DFT results

rev-vdW-DF2 run on 9R-RuBaO3, point defect Nb_Ru (site 1 of 2), on 1 of 6 sublattice sites finished: DOS near EF (about ±0.4 eV) = 0.522 states/eV per atom
GGA-PBEsol run on Mo3Ni2O8 [#186], neutral point defect Va_Mo, relative to the pure elements, supercell of 26 atoms finished: defect formation enthalpy ΔHf = 3.8 eV
r²SCAN run on Ag3MgCa2 [#164], point defect Hf_Ca (site 2 of 3), on 1 of 12 sublattice sites finished: a = 5.034 Å, lattice constant c = 12.28 Å, average nearest-neighbor distance at the 8-coordinate dopant site = 2.856 Å, relative change in volume per atom = -1.462 %
r²SCAN run on ordered Ta1.25Nb0.75O3 [#1] (remark: doubtful) finished: me* = 1.97 m₀